Computed values

- monoclinic HfO$_2$ (P21/c) alloyed with Mg and Ta at 6.25% and 12.5% of the metal sites, respectively, 0 GPa, Hf$_{26}$Ta$_4$Mg$_2$O$_{64}$ quasirandom supercell, single configuration: HSE06 hybrid DFT (remark: not checked against measurements) average high-frequency dielectric constant ε$_∞$ 4.30
- tetragonal P42/nmc ZrO$_2$ with Er substituting 6.25% of the cation sites and charge-compensating vacancies on 1.56% of the O sites, 0 GPa, Zr$_{30}$Er$_2$O$_{63}$ quasirandom supercell, single configuration: DFT (PBEsol) (remark: not checked against measurements) average high-frequency dielectric constant ε$_∞$ 5.51
- polar orthorhombic (Pca21) Hf0.5Zr0.5O2 with N on 9.38% of the anion sites and compensating vacancies on 4.69% of the O sites, stress-free, one quasi-random Hf16Zr16O55N6 cell: DFT-LDA (remark: not checked against measurements; the polar phase is strongly distorted; a more distorted form of the stress-free polar phase is lower) average high-frequency dielectric constant ε$_∞$ 5.64
- scandium and fluorine co-doped monoclinic ZrO$_2$ (P21/c) with cation-site and anion-site dopant fractions of 3.12% and 1.56% respectively, 0 GPa, Zr$_{31}$ScO$_{63}$F quasirandom supercell, single configuration: DFT-LDA (remark: not checked against measurements) average high-frequency dielectric constant ε$_∞$ 5.25
- Sc/Nb co-doped tetragonal Hf$_{0.5}$Zr$_{0.5}$O$_2$ (P42/nmc) with 12.5% Sc and 12.5% Nb on the cation sites, 0 GPa, Hf$_{12}$Zr$_{12}$Sc$_4$Nb$_4$O$_{64}$ quasirandom supercell, single configuration: r2SCAN meta-GGA (remark: not checked against measurements) average high-frequency dielectric constant ε$_∞$ 5.00
- Mg/W co-doped tetragonal ZrO$_2$ (P42/nmc) with 3.12% Mg and 3.12% W on the cation sites, 0 GPa, Zr$_{30}$MgWO$_{64}$ quasirandom supercell, single configuration: DFT-LDA (remark: not checked against measurements) average high-frequency dielectric constant ε$_∞$ 5.58
- polar orthorhombic (Pca21) HfO2 with La on 12.5% of the cation sites and compensating vacancies on 3.12% of the O sites, stress-free, one quasi-random Hf28La4O62 cell: r2SCAN meta-GGA (remark: not checked against measurements) average high-frequency dielectric constant ε$_∞$ 4.64
- monoclinic (P21/c) HfO2 with Si on 6.25% of the cation sites and Ce on 6.25% of the cation sites, stress-free, one quasi-random Hf28Si2Ce2O64 cell: HSE06 hybrid DFT (remark: not checked against measurements) average high-frequency dielectric constant ε$_∞$ 4.25